Calculations on monoclinic Zr2Co2FeNi (C2/m) with PBEsol yield a net magnetic moment μ of 0.39 μB per atom.

Calculations on orthorhombic WPt (Pmma) with HSE06 yield a lowest Γ-point phonon frequency excluding acoustic modes (imaginary reported as negative) of 91.61 cm⁻¹.

Calculations on Ni2Cd3 (P-3m1) with PET-OMat-S (machine-learned potential) yield a lowest Γ-point phonon frequency excluding acoustic modes (imaginary reported as negative) of 84.22 cm⁻¹.

With r²SCAN, we obtain for monoclinic NaGaAs (C2/m) (+2.25% shear, axes [001] and [010]) a lowest Γ-point phonon frequency excluding acoustic modes (imaginary reported as negative) of 84.61 cm⁻¹.